First-principles data

Crystal, Case, Theory, Remark, Result
cleavage of the Ti–O bond by aqueous OH⁻ in the TiF3-OTi(OH)3 cluster model of TiO2, "3 extra explicit H2O, [etchant] = 1 M, hydrolysis pathway", ωB97M-V/SMD//B3LYP-D4, "this method missed its lab check; includes the metal's uptake of water; the metal may hold too few waters; forms with a further bridge, which can be much lower, were left out", electronic energy of the pre-reaction complex with respect to the separated reactants -181.6 kJ mol⁻¹; electronic energy ΔE of the product complex referenced to the free reactants -159.1 kJ mol⁻¹
HF2⁻-mediated Si–Si scission of SiH3-SiH3 (a cluster representing silicon) in aqueous medium, "with 6 extra water molecules treated explicitly, 1 mol L⁻¹ etchant, direct pathway involving no adduct", ωB97M-V/SMD//B3LYP-D4, this method missed its lab check, "electronic energy of the pre-reaction complex with respect to the separated reactants -6.3 kJ mol⁻¹; electronic energy of the transition state relative to the separated reactants (Si-F forms, Si-Si breaks and 2 H transfers) 71.9 kJ/mol; electronic energy ΔE of the product complex referenced to the free reactants -114.3 kJ mol⁻¹"